First-principles data

AM05 run on ordered In₀.₇₅Al₀.₂₅P (Pmm2, #25) finished: V/N = 24.1 Å³ per atom
rev-vdW-DF2 run on BiHAt2 (P63/mmc) finished: formation energy from the elements = -0.08 eV atom⁻¹
SevenNet-l3i5 (machine-learned potential) run on OTi₆ (P3̄1m, #162) (remark: without LO-TO splitting) finished: highest Γ-point phonon frequency = 430 cm^-1
DFT-r2SCAN run on Cl₆SrTi (R3̄m, #166) finished: electron band mass = 3.13 m0